At the r2SCAN+rVV10 level, Bi2 In1 K2 Na1 (space group Ibam) shows a V/N of 35.5 Å3/atom. According to r2SCAN, Ir1 Ni6 Pd1 (space group P4/mmm) has a V/N of 11.7 Å3/atom.